Relaxed structures from a DFT study of an adlayer of cod on Ir(100)

They can include metastable forms and reference structures, such as a clean host or a free molecule. Learned potentials proposed many of the starting structures, and made any amorphous part.

A slab (C48H72Ir125), relaxed in rev-vdW-DF2 with the first 75 atoms held:
245
Lattice="13.643 0 0 0 13.643 0 0 0 27.5" pbc="T T F"
Ir 0 0 6
Ir 2.729 0 6
Ir 5.457 0 6
Ir 8.186 0 6
Ir 10.914 0 6
Ir 0 2.729 6
Ir 2.729 2.729 6
Ir 5.457 2.729 6
Ir 8.186 2.729 6
Ir 10.914 2.729 6
Ir 0 5.457 6
Ir 2.729 5.457 6
Ir 5.457 5.457 6
Ir 8.186 5.457 6
Ir 10.914 5.457 6
Ir 0 8.186 6
Ir 2.729 8.186 6
Ir 5.457 8.186 6
Ir 8.186 8.186 6
Ir 10.914 8.186 6
Ir 0 10.914 6
Ir 2.729 10.914 6
Ir 5.457 10.914 6
Ir 8.186 10.914 6
Ir 10.914 10.914 6
Ir 1.364 1.364 7.929
Ir 4.093 1.364 7.929
Ir 6.822 1.364 7.929
Ir 9.55 1.364 7.929
Ir 12.279 1.364 7.929
Ir 1.364 4.093 7.929
Ir 4.093 4.093 7.929
Ir 6.822 4.093 7.929
Ir 9.55 4.093 7.929
Ir 12.279 4.093 7.929
Ir 1.364 6.822 7.929
Ir 4.093 6.822 7.929
Ir 6.822 6.822 7.929
Ir 9.55 6.822 7.929
Ir 12.279 6.822 7.929
Ir 1.364 9.55 7.929
Ir 4.093 9.55 7.929
Ir 6.822 9.55 7.929
Ir 9.55 9.55 7.929
Ir 12.279 9.55 7.929
Ir 1.364 12.279 7.929
Ir 4.093 12.279 7.929
Ir 6.822 12.279 7.929
Ir 9.55 12.279 7.929
Ir 12.279 12.279 7.929
Ir 0 0 9.859
Ir 2.729 0 9.859
Ir 5.457 0 9.859
Ir 8.186 0 9.859
Ir 10.914 0 9.859
Ir 0 2.729 9.859
Ir 2.729 2.729 9.859
Ir 5.457 2.729 9.859
Ir 8.186 2.729 9.859
Ir 10.914 2.729 9.859
Ir 0 5.457 9.859
Ir 2.729 5.457 9.859
Ir 5.457 5.457 9.859
Ir 8.186 5.457 9.859
Ir 10.914 5.457 9.859
Ir 0 8.186 9.859
Ir 2.729 8.186 9.859
Ir 5.457 8.186 9.859
Ir 8.186 8.186 9.859
Ir 10.914 8.186 9.859
Ir 0 10.914 9.859
Ir 2.729 10.914 9.859
Ir 5.457 10.914 9.859
Ir 8.186 10.914 9.859
Ir 10.914 10.914 9.859
Ir 1.366 1.367 11.833
Ir 4.11 1.38 11.835
Ir 6.829 1.353 11.823
Ir 9.525 1.375 11.835
Ir 12.274 1.367 11.825
Ir 1.364 4.089 11.803
Ir 4.093 4.094 11.78
Ir 6.825 4.092 11.813
Ir 9.548 4.087 11.793
Ir 12.286 4.09 11.802
Ir 1.363 6.827 11.828
Ir 4.092 6.837 11.799
Ir 6.823 6.847 11.843
Ir 9.525 6.802 11.825
Ir 12.292 6.813 11.819
Ir 1.379 9.545 11.828
Ir 6.83 9.53 11.832
Ir 9.549 9.536 11.801
Ir 12.283 9.536 11.798
Ir 4.082 9.562 11.824
Ir 1.363 12.292 11.797
Ir 4.089 12.286 11.801
Ir 6.828 12.285 11.803
Ir 9.55 12.284 11.796
Ir 12.271 12.294 11.792
Ir 2.738 2.743 13.627
Ir 10.903 2.736 13.611
Ir 2.744 5.44 13.611
Ir 10.91 5.439 13.608
Ir 5.424 5.484 13.589
Ir 0.004 8.193 13.63
Ir 5.468 10.938 13.612
Ir 8.181 10.912 13.602
Ir 10.915 10.917 13.588
Ir 13.614 10.917 13.596
Ir 5.464 13.624 13.625
Ir 13.631 13.637 13.617
Ir -0.001 2.748 13.683
Ir 5.392 2.724 13.692
Ir 0.01 5.431 13.684
Ir 8.196 5.502 13.683
Ir 2.756 8.169 13.705
Ir 5.425 8.213 13.693
Ir 8.25 8.206 13.737
Ir 10.922 8.177 13.65
Ir 2.689 10.958 13.676
Ir 2.73 13.628 13.687
Ir 8.219 13.61 13.704
Ir 10.902 13.622 13.692
Ir 8.226 2.683 13.786
H 5.847 3.646 15.22
C 6.842 2.973 15.429
H 7.505 5.032 15.389
C 7.943 3.945 15.489
C 13.543 3.329 15.746
C 0.044 4.819 15.745
C 10.549 8.307 15.724
C 2.444 11.508 15.729
C 2.641 12.992 15.739
C 3.38 8.132 15.769
C 4.883 8.186 15.766
C 9.054 8.452 15.779
H 11.356 10.331 15.806
C 10.367 13.36 15.763
C 8.876 13.538 15.769
H 12.51 3.048 16.009
H 11.652 5.48 16.014
H 3.007 6.01 16.041
H 8.769 9.499 15.98
H 0.305 11.629 16.038
H 10.624 12.316 16.005
H 8.643 0.926 16.063
H 1.056 5.095 16.068
H 5.31 7.21 16.066
H 10.829 7.317 16.104
H 2.964 9.078 16.138
H 4.768 13.113 16.082
H 1.719 13.494 16.071
H 11.165 1.68 16.178
H 0.968 9.982 16.182
H 3.315 10.993 16.163
H 6.202 1.096 16.267
H 12.482 9.062 16.28
H 6.566 9.437 16.316
H 5.029 10.277 16.328
H 7.003 12.566 16.265
H 0.816 1.479 16.352
H 1.922 2.864 16.373
H 9.701 4.679 16.417
C 11.425 9.371 16.374
C 1.169 11.041 16.421
H 8.411 11.515 16.368
C 12.633 5.585 16.53
H 12.877 6.662 16.519
C 2.776 6.975 16.55
C 11.171 0.676 16.639
H 3.85 0.91 16.576
C 6.568 2.073 16.613
C 0.885 2.547 16.608
H 9.505 2.952 16.574
C 8.952 3.901 16.622
H 1.678 7.076 16.567
H 7.32 7.417 16.6
C 5.507 9.315 16.588
C 8.055 12.539 16.591
C 3.828 13.455 16.565
H 12.228 0.352 16.655
H 8.828 6.507 16.666
C 8.398 7.512 16.79
H 4.558 2.738 17.016
H 7.495 1.888 17.167
C 5.527 2.71 17.547
C 11.071 9.677 17.841
H 4.398 6.627 17.933
H 10.086 10.165 17.852
H 9.643 1.318 18.033
C 5.822 4.104 18.021
H 12.012 4.085 17.969
C 12.46 5.093 17.989
C 3.33 6.888 17.995
C 1.234 11.148 17.972
H 3.947 11.808 17.975
C 3.796 12.898 18.015
C 10.624 0.817 18.082
C 0.615 2.675 18.131
C 8.377 4.076 18.07
C 5.443 9.08 18.126
C 8.073 12.771 18.131
H 4.931 4.699 18.239
C 7.009 4.695 18.211
H 11.788 10.419 18.227
H 7.796 0.179 18.326
H 13.199 2.418 18.305
C 8.607 7.987 18.259
H 5.899 8.095 18.321
H 8.397 9.071 18.299
H 2.079 10.518 18.285
H 5.369 2.042 18.418
H 0.327 10.662 18.369
H 11.74 5.758 18.486
H 2.817 6.06 18.508
H 11.293 1.496 18.639
H 1.203 1.896 18.632
H 8.37 3.092 18.566
H 9.098 4.683 18.638
H 6.984 5.733 18.552
H 6.104 9.825 18.6
H 7.259 12.161 18.558
C 1.369 12.509 18.601
H 4.648 13.319 18.575
C 0.935 4.005 18.748
C 0.122 5.071 18.721
C 11.047 8.452 18.696
C 2.5 13.226 18.693
C 3.174 8.162 18.761
C 4.096 9.135 18.793
C 9.358 12.431 18.837
C 10.479 13.165 18.817
H 7.843 7.511 18.891
C 9.954 7.694 18.854
H 0.465 12.925 19.062
H 2.47 0.537 19.228
H 1.905 4.092 19.249
H 0.448 6.008 19.187
H 11.989 8.14 19.161
H 2.224 8.316 19.286
H 3.877 10.039 19.371
H 9.366 11.496 19.404
H 11.361 12.793 19.35
H 10.026 6.785 19.463

A slab (C56H84Ir125), relaxed in rev-vdW-DF2 with the first 75 atoms held:
265
Lattice="13.643 0 0 0 13.643 0 0 0 27.5" pbc="T T F"
Ir 0 0 6
Ir 2.729 0 6
Ir 5.457 0 6
Ir 8.186 0 6
Ir 10.914 0 6
Ir 0 2.729 6
Ir 2.729 2.729 6
Ir 5.457 2.729 6
Ir 8.186 2.729 6
Ir 10.914 2.729 6
Ir 0 5.457 6
Ir 2.729 5.457 6
Ir 5.457 5.457 6
Ir 8.186 5.457 6
Ir 10.914 5.457 6
Ir 0 8.186 6
Ir 2.729 8.186 6
Ir 5.457 8.186 6
Ir 8.186 8.186 6
Ir 10.914 8.186 6
Ir 0 10.914 6
Ir 2.729 10.914 6
Ir 5.457 10.914 6
Ir 8.186 10.914 6
Ir 10.914 10.914 6
Ir 1.364 1.364 7.929
Ir 4.093 1.364 7.929
Ir 6.822 1.364 7.929
Ir 9.55 1.364 7.929
Ir 12.279 1.364 7.929
Ir 1.364 4.093 7.929
Ir 4.093 4.093 7.929
Ir 6.822 4.093 7.929
Ir 9.55 4.093 7.929
Ir 12.279 4.093 7.929
Ir 1.364 6.822 7.929
Ir 4.093 6.822 7.929
Ir 6.822 6.822 7.929
Ir 9.55 6.822 7.929
Ir 12.279 6.822 7.929
Ir 1.364 9.55 7.929
Ir 4.093 9.55 7.929
Ir 6.822 9.55 7.929
Ir 9.55 9.55 7.929
Ir 12.279 9.55 7.929
Ir 1.364 12.279 7.929
Ir 4.093 12.279 7.929
Ir 6.822 12.279 7.929
Ir 9.55 12.279 7.929
Ir 12.279 12.279 7.929
Ir 0 0 9.859
Ir 2.729 0 9.859
Ir 5.457 0 9.859
Ir 8.186 0 9.859
Ir 10.914 0 9.859
Ir 0 2.729 9.859
Ir 2.729 2.729 9.859
Ir 5.457 2.729 9.859
Ir 8.186 2.729 9.859
Ir 10.914 2.729 9.859
Ir 0 5.457 9.859
Ir 2.729 5.457 9.859
Ir 5.457 5.457 9.859
Ir 8.186 5.457 9.859
Ir 10.914 5.457 9.859
Ir 0 8.186 9.859
Ir 2.729 8.186 9.859
Ir 5.457 8.186 9.859
Ir 8.186 8.186 9.859
Ir 10.914 8.186 9.859
Ir 0 10.914 9.859
Ir 2.729 10.914 9.859
Ir 5.457 10.914 9.859
Ir 8.186 10.914 9.859
Ir 10.914 10.914 9.859
Ir 6.837 1.339 11.829
Ir 4.09 1.359 11.805
Ir 9.545 1.373 11.797
Ir 12.291 1.369 11.835
Ir 1.365 4.091 11.829
Ir 4.106 4.08 11.824
Ir 6.815 4.07 11.814
Ir 9.536 4.108 11.796
Ir 12.288 4.105 11.795
Ir 1.387 6.846 11.827
Ir 4.115 6.8 11.797
Ir 6.841 6.81 11.803
Ir 9.553 6.822 11.802
Ir 12.281 6.834 11.815
Ir 4.091 9.539 11.808
Ir 6.832 9.543 11.801
Ir 12.283 9.549 11.819
Ir 1.355 9.559 11.822
Ir 9.551 9.553 11.793
Ir 1.377 12.252 11.825
Ir 4.084 12.267 11.79
Ir 6.798 12.263 11.803
Ir 9.54 12.296 11.798
Ir 12.274 12.293 11.8
Ir 1.347 1.381 11.852
Ir 8.197 2.718 13.612
Ir 10.9 2.758 13.598
Ir 2.733 5.468 13.617
Ir 10.899 5.462 13.608
Ir 5.493 8.154 13.591
Ir 13.635 8.191 13.632
Ir 8.185 10.901 13.599
Ir 10.911 10.927 13.582
Ir 2.737 13.622 13.605
Ir 5.461 13.609 13.603
Ir 10.953 0.023 13.652
Ir 2.756 2.73 13.678
Ir 5.43 2.671 13.715
Ir 13.603 2.802 13.726
Ir 5.512 5.44 13.677
Ir 8.193 5.436 13.688
Ir 13.624 5.479 13.673
Ir 2.73 8.108 13.69
Ir 8.205 8.195 13.676
Ir 10.881 8.209 13.679
Ir 5.506 10.908 13.666
Ir 13.618 10.954 13.695
Ir 0.003 13.628 13.676
Ir 8.151 0.019 13.796
Ir 2.703 10.944 13.792
H 3.599 8.502 15.262
C 2.959 9.516 15.44
H 5.022 10.215 15.391
H 7.55 3.686 15.534
C 3.929 10.609 15.524
H 10.465 13.321 15.488
C 9.383 0.098 15.562
H 4.529 1.009 15.566
C 4.7 2.103 15.709
C 3.341 2.734 15.746
C 7.634 4.803 15.677
H 3.688 4.877 15.732
C 13.273 5.057 15.733
C 6.21 5.292 15.732
C 8.733 8.306 15.748
C 10.207 8.562 15.7
H 8.945 11.667 15.673
C 13.629 11.67 15.739
C 8.448 12.654 15.718
C 13.486 3.567 15.766
H 10.394 9.641 15.836
C 13.579 13.162 15.752
H 12.193 5.247 15.885
H 6.03 7.436 15.887
H 9.769 2.153 16.005
H 5.56 4.462 16.013
H 7.793 10.219 15.968
H 1.005 11.373 15.999
H 0.852 3.304 16.102
H 8.541 7.277 16.058
H 1.044 8.888 16.121
H 12.586 13.513 16.079
H 2.611 2.047 16.195
H 11.589 11.196 16.23
H 6.494 13.377 16.238
H 2.017 13.527 16.171
H 0.975 1.291 16.323
H 12.479 1.752 16.311
H 2.117 4.36 16.288
H 1.455 6.105 16.29
H 12.139 7.87 16.253
H 11.465 3.193 16.393
C 3.175 4.113 16.359
H 9.608 4.556 16.425
H 4.324 12.508 16.388
C 1.03 0.219 16.545
C 9.352 1.263 16.51
C 5.791 6.535 16.494
C 7.888 9.289 16.55
C 12.475 2.806 16.61
H 4.691 6.527 16.561
H 10.869 6.7 16.608
H 13.63 6.986 16.591
C 11.112 7.773 16.636
H 6.858 8.917 16.634
C 1.97 9.298 16.559
H 12.743 9.898 16.585
C 12.604 10.988 16.625
H 6.803 11.706 16.599
H 8.308 1.513 16.731
H 6.53 1.689 16.697
C 0.427 5.981 16.658
C 3.865 11.554 16.698
C 7.261 12.701 16.652
C 8.654 4.965 16.805
C 5.593 2.21 16.94
H 2.818 11.787 16.932
H 1.703 10.243 17.044
H 8.874 6.007 17.058
H 5.886 3.231 17.198
H 2.79 7.405 17.219
H 11.218 0.891 17.448
C 2.441 8.358 17.661
H 5.656 10.961 17.73
C 10.177 1.005 17.781
C 3.606 4.344 17.827
H 7.444 7.046 17.766
H 9.319 10.304 17.814
H 4.747 0.471 17.909
H 8.21 3.132 17.868
H 4.688 4.487 17.876
C 6.4 6.759 17.894
H 11.131 9.399 18.029
C 8.425 9.671 17.954
C 4.587 11.091 17.971
C 0.963 0.082 18.092
C 12.767 2.905 18.136
C 8.327 4.203 18.105
H 3.172 5.304 18.148
C 0.479 5.532 18.139
C 11.1 8.305 18.089
C 12.648 11.494 18.09
H 12.34 12.549 18.077
C 7.495 13.106 18.134
H 7.38 0.55 18.205
C 4.993 1.516 18.182
H 1.051 4.596 18.184
H 1.538 8.083 18.234
H 0.216 2.866 18.28
H 5.892 7.64 18.318
H 13.605 0.416 18.408
H 10.173 1.929 18.388
H 7.662 10.315 18.42
H 1.67 0.82 18.497
H 12.369 2.015 18.64
H 12.037 7.999 18.58
H 9.236 4.246 18.737
H 1.055 6.275 18.712
C 3.449 8.808 18.669
H 11.891 10.96 18.683
C 0.346 11.383 18.738
H 4.572 11.951 18.669
C 1.239 12.383 18.708
H 6.665 12.686 18.721
C 9.906 13.48 18.681
C 3.215 3.271 18.797
C 12.193 4.12 18.794
C 12.798 5.311 18.797
C 4.243 9.879 18.792
C 8.786 12.767 18.814
H 5.797 1.42 18.935
C 3.815 2.081 18.918
C 6.334 5.639 18.889
C 9.927 7.91 18.929
C 8.745 8.542 18.89
C 7.163 4.589 18.97
H 0.608 10.438 19.228
H 2.213 12.235 19.187
H 11.223 4.01 19.289
H 12.32 6.153 19.301
H 10.754 13.205 19.317
H 2.38 3.481 19.473
H 3.54 8.085 19.491
H 8.786 11.942 19.531
H 5.538 5.698 19.639
H 10.051 7.067 19.619
H 7.952 8.21 19.566
H 3.44 1.41 19.701
H 4.864 9.866 19.699
H 6.979 3.877 19.785

A slab (C56H84Ir125), relaxed in rev-vdW-DF2 with the first 75 atoms held:
265
Lattice="13.643 0 0 0 13.643 0 0 0 27.5" pbc="T T F"
Ir 0 0 6
Ir 2.729 0 6
Ir 5.457 0 6
Ir 8.186 0 6
Ir 10.914 0 6
Ir 0 2.729 6
Ir 2.729 2.729 6
Ir 5.457 2.729 6
Ir 8.186 2.729 6
Ir 10.914 2.729 6
Ir 0 5.457 6
Ir 2.729 5.457 6
Ir 5.457 5.457 6
Ir 8.186 5.457 6
Ir 10.914 5.457 6
Ir 0 8.186 6
Ir 2.729 8.186 6
Ir 5.457 8.186 6
Ir 8.186 8.186 6
Ir 10.914 8.186 6
Ir 0 10.914 6
Ir 2.729 10.914 6
Ir 5.457 10.914 6
Ir 8.186 10.914 6
Ir 10.914 10.914 6
Ir 1.364 1.364 7.929
Ir 4.093 1.364 7.929
Ir 6.822 1.364 7.929
Ir 9.55 1.364 7.929
Ir 12.279 1.364 7.929
Ir 1.364 4.093 7.929
Ir 4.093 4.093 7.929
Ir 6.822 4.093 7.929
Ir 9.55 4.093 7.929
Ir 12.279 4.093 7.929
Ir 1.364 6.822 7.929
Ir 4.093 6.822 7.929
Ir 6.822 6.822 7.929
Ir 9.55 6.822 7.929
Ir 12.279 6.822 7.929
Ir 1.364 9.55 7.929
Ir 4.093 9.55 7.929
Ir 6.822 9.55 7.929
Ir 9.55 9.55 7.929
Ir 12.279 9.55 7.929
Ir 1.364 12.279 7.929
Ir 4.093 12.279 7.929
Ir 6.822 12.279 7.929
Ir 9.55 12.279 7.929
Ir 12.279 12.279 7.929
Ir 0 0 9.859
Ir 2.729 0 9.859
Ir 5.457 0 9.859
Ir 8.186 0 9.859
Ir 10.914 0 9.859
Ir 0 2.729 9.859
Ir 2.729 2.729 9.859
Ir 5.457 2.729 9.859
Ir 8.186 2.729 9.859
Ir 10.914 2.729 9.859
Ir 0 5.457 9.859
Ir 2.729 5.457 9.859
Ir 5.457 5.457 9.859
Ir 8.186 5.457 9.859
Ir 10.914 5.457 9.859
Ir 0 8.186 9.859
Ir 2.729 8.186 9.859
Ir 5.457 8.186 9.859
Ir 8.186 8.186 9.859
Ir 10.914 8.186 9.859
Ir 0 10.914 9.859
Ir 2.729 10.914 9.859
Ir 5.457 10.914 9.859
Ir 8.186 10.914 9.859
Ir 10.914 10.914 9.859
Ir 6.838 1.335 11.832
Ir 4.09 1.361 11.802
Ir 9.54 1.374 11.803
Ir 12.289 1.369 11.835
Ir 1.367 4.093 11.831
Ir 4.106 4.081 11.824
Ir 6.814 4.067 11.814
Ir 9.537 4.105 11.794
Ir 12.289 4.105 11.794
Ir 1.39 6.85 11.83
Ir 4.116 6.801 11.8
Ir 6.84 6.809 11.803
Ir 9.556 6.822 11.796
Ir 12.284 6.836 11.812
Ir 4.093 9.537 11.809
Ir 6.835 9.54 11.805
Ir 1.356 9.561 11.821
Ir 9.551 9.553 11.793
Ir 12.286 9.551 11.818
Ir 1.375 12.255 11.821
Ir 4.084 12.268 11.788
Ir 6.796 12.258 11.805
Ir 9.538 12.294 11.799
Ir 12.275 12.29 11.798
Ir 1.345 1.387 11.851
Ir 10.947 0.021 13.646
Ir 8.199 2.711 13.623
Ir 10.901 2.755 13.6
Ir 2.738 5.47 13.618
Ir 10.901 5.462 13.602
Ir 5.493 8.148 13.595
Ir 13.637 8.196 13.631
Ir 8.185 10.893 13.606
Ir 10.914 10.924 13.58
Ir 2.731 13.626 13.598
Ir 5.459 13.606 13.603
Ir 2.755 2.733 13.68
Ir 5.424 2.667 13.712
Ir 13.599 2.81 13.735
Ir 5.516 5.434 13.684
Ir 8.2 5.438 13.676
Ir 13.627 5.484 13.664
Ir 2.729 8.116 13.7
Ir 8.212 8.185 13.677
Ir 10.887 8.207 13.67
Ir 5.508 10.902 13.672
Ir 13.623 10.96 13.701
Ir -0.001 13.634 13.669
Ir 8.145 0.011 13.809
Ir 2.699 10.948 13.776
H 3.584 8.547 15.278
C 2.971 9.575 15.447
H 5.051 10.202 15.388
H 4.507 0.976 15.541
H 7.576 3.581 15.467
C 3.969 10.651 15.484
H 10.445 13.228 15.48
C 9.373 0.014 15.576
C 7.69 4.708 15.624
H 8.926 11.585 15.641
C 4.698 2.067 15.696
C 3.349 2.718 15.747
C 13.295 5.106 15.727
C 6.275 5.219 15.721
C 8.778 8.261 15.747
C 10.245 8.549 15.693
C -0.001 11.708 15.743
C 8.425 12.573 15.713
C 13.532 13.198 15.744
C 13.47 3.612 15.772
H 3.725 4.859 15.756
H 10.408 9.633 15.825
H 12.226 5.332 15.894
H 6.145 7.36 15.912
H 9.773 2.058 16.024
H 5.614 4.4 16.009
H 8.616 7.223 16.049
H 7.79 10.144 15.978
H 1.026 11.449 16.013
H 12.516 13.514 16.035
H 0.826 3.33 16.125
H 2.608 2.039 16.193
H 1.521 6.091 16.227
H 12.191 7.878 16.229
H 11.621 11.149 16.212
H 1.934 0.003 16.266
H 0.859 1.381 16.268
H 2.152 4.35 16.322
H 9.662 4.361 16.314
H 1.063 9.025 16.253
H 4.651 12.455 16.346
H 6.48 13.27 16.26
H 12.407 1.835 16.364
H 11.425 3.299 16.364
C 3.21 4.094 16.377
C 9.355 1.171 16.532
C 5.923 6.459 16.52
H 0.099 7.04 16.535
C 0.919 0.327 16.558
C 12.422 2.902 16.62
C 0.497 6.018 16.62
H 10.93 6.711 16.628
C 11.171 7.785 16.628
C 7.921 9.222 16.562
C 2.033 9.399 16.619
H 12.823 9.912 16.608
C 12.637 10.995 16.627
H 6.791 11.597 16.642
C 3.918 11.677 16.593
H 2.941 12.177 16.558
H 6.523 1.6 16.666
C 8.744 4.814 16.729
H 4.829 6.473 16.652
H 6.902 8.83 16.666
C 7.25 12.596 16.669
H 8.313 1.42 16.755
C 5.601 2.14 16.923
H 9.031 5.845 16.964
H 1.839 10.361 17.107
H 5.92 3.152 17.191
H 2.581 7.411 17.208
H 11.226 0.817 17.483
H 7.683 6.832 17.705
C 2.574 8.416 17.66
C 10.179 0.922 17.806
H 8.266 2.994 17.784
C 3.656 4.295 17.846
H 9.35 10.28 17.792
H 4.748 0.402 17.883
H 4.741 4.41 17.896
C 6.626 6.634 17.881
C 8.426 4.054 18.034
H 11.152 9.44 17.982
C 8.472 9.631 17.952
H 12.244 12.561 18.03
C 0.753 0.271 18.099
C 12.685 3.054 18.146
C 0.559 5.606 18.111
C 11.17 8.348 18.068
C 4.126 11.17 18.055
C 12.624 11.533 18.078
C 7.488 13.016 18.147
H 7.363 0.46 18.212
C 4.99 1.445 18.16
H 1.092 4.648 18.173
H 3.244 5.261 18.183
C 3.945 8.648 18.217
H 13.353 0.537 18.331
H 0.128 2.957 18.309
H 6.242 7.557 18.331
C 4.645 9.785 18.319
H 10.162 1.849 18.407
H 7.705 10.27 18.417
H 1.376 1.075 18.514
H 12.129 8.096 18.546
H 1.844 8.359 18.491
H 9.351 4.056 18.639
H 1.172 6.344 18.65
H 4.414 7.735 18.589
H 3.155 11.244 18.559
H 4.778 11.89 18.572
H 12.229 2.206 18.672
H 5.653 9.713 18.743
H 11.892 10.964 18.671
H 6.66 12.592 18.736
C 9.897 13.406 18.714
C 3.23 3.212 18.788
C 12.189 4.315 18.779
C 12.878 5.461 18.787
C 0.299 11.545 18.782
C 1.091 12.627 18.787
C 8.777 12.693 18.841
H 5.788 1.351 18.92
C 3.803 2.006 18.885
C 7.295 4.449 18.936
C 6.503 5.526 18.878
C 10.028 7.926 18.936
C 8.828 8.523 18.9
H 11.222 4.276 19.29
H 12.465 6.325 19.308
H 0.608 10.64 19.318
H 2.03 12.603 19.348
H 2.382 3.42 19.45
H 10.734 13.142 19.368
H 3.397 1.316 19.636
H 5.711 5.614 19.631
H 10.187 7.095 19.632
H 8.051 8.175 19.585
H 8.771 11.879 19.57
H 7.106 3.726 19.74
